Simulation summary

gaseous SF3Br⁻, doublet, anion of: bromotrifluorosulfur by ωB97X-D3(BJ) -> smallest sulfur–fluorine internuclear separation (central atom to ligand) 1.600 Å, longest center-to-ligand S–F distance 1.726 Å, sulfur–bromine distance 2.755 Å, smallest Br–S–F valence angle 90 degrees, max. bond angle Br-S-F 95 degrees, smallest ∠(F–S–F) 87 degrees
neutral loss of CO on electron ionization of gaseous BH2(CO) (products: BH2⁺ + CO + 2 e⁻) by B2GP-PLYP-D3(BJ)//ωB97X-D3(BJ) (remark: not checked against measurements) -> reaction threshold energy from thermochemistry at 0 K 10.41 eV
O-vacancy defect in a-In-Ga-Zn-O of metal composition In:Ga:Zn = 3:1:1 (atomic), averaged over sites, E_F = CBM, ½O2 reference by HSE06 (remark: a learned potential made the glass; not checked against measurements) -> defect formation energy E^f[X^q] for q = +2 2.66 eV
bixbyite In2O3 (space group Ia-3), Cr on In's site, on the In site with 6 O neighbours at a mean 2.19 Å, net spin 1 μB at charge +2 and 2 μB at charge +1 by HISS + one-dimensional multiphonon theory with HSE06 coupling (remark: the carrier changes its orbital on the way; other routes probably dominate; depends on where the coupling is taken; such values missed their lab check badly, and real capture can be far faster) -> electron-capture cross section of the +2 charge state at 300 K, direct multiphonon process 1.9e-20 cm²